DFT results

RPBE gives WCo$_{4}$GeB$_{2}$(0 0 1) in I4/mcm, #140 (slab: large) an energy of adsorption of COOH (GGA-RPBE) of -0.18 eV.

r2SCAN+rVV10 gives the (211) surface of Hf3Ti3Ru8Sn2 in Pm-3m a surface energy γ of 2.92 J/m².

r2SCAN predicts that TaIrB$_{3}$(1 3 1) in Cmcm, #63 has a surface energy γ of 1.63 J/m².

r2SCAN predicts that a neutral S-site vacancy (VS) in Li$_{3}$TaPd$_{3}$S$_{4}$ in P$\bar{4}$3m, #215 has a net moment change per monovacancy (ΔM$_{vac}$) of 0.00 μB.

r2SCAN+rVV10 predicts that 2H-WTe2 in P63/mmc (remark: with spin-orbit coupling) has an energy relative to competing phases of 45 meV per atom.

HSE06 gives CuSiB$_{6}$ in Cmce, #64 a formation enthalpy of 0.01 eV per atom.

r2SCAN+rVV10 predicts that CsLa$_{7}$Al$_{4}$Ge$_{4}$As$_{2}$Te$_{2}$ in R$\bar{3}$m, #166 has a formation enthalpy of -1.16 eV per atom.

r2SCAN gives NaInS$_{2}$(10$\bar{1}$4) in R$\bar{3}$m, #166 (against: water) a semilocal ionization energy of 5.71 eV and an EA (semi-local DFT) of 3.40 eV.

r2SCAN0 gives GdMg11Si12O36 in Pmm2 (remark: the magnetic order is undecided) a maximum atomic magnetic moment μ$_{max}$ of 7.10 μB and a magnetization of 0.19 T.

r2SCAN+rVV10 gives Ga$_{8}$O$_{11}$F$_{2}$ in C2/m, #12 a mean atomic volume of 10.4 Å3/atom.

the study of a defect (r2SCAN, against HSE06's band edges) predicts that a H interstitial (H$_\text{i}$) in La$_{3}$ScO$_{6}$ in R$\bar{3}$, #148 has an E$_{f}$(defect) at E$_{F}$ = (E$_{V}$ + E$_{C}$)/2 for the most favorable chemical potentials of 0.90 eV.

r2SCAN predicts that K$_{4}$Ba$_{4}$Bi$_{4}$HfSn$_{3}$O$_{24}$ in I$\bar{4}$2m, #121 has an incompressibility of 139 GPa.

r2SCAN gives Ba$_{5}$Ni$_{2}$Bi in I4/mcm, #140 an incompressibility of 21 GPa.

r2SCAN gives a neutral O-site vacancy (VO) in Ti$_{2}$GeO$_{6}$ in Pbcn, #60 (O-rich regime) an E$_{form}$ of 4.52 eV.

r2SCAN gives BaGe$_{4}$O$_{9}$ in P$\bar{6}$c2, #188 a magnetic moment per atom of 0.00 μB per atom.

r2SCAN+rVV10 gives BeB$_{12}$N$_{2}$ in R$\bar{3}$m, #166 a calculated VBM–CBM gap of 3.10 eV.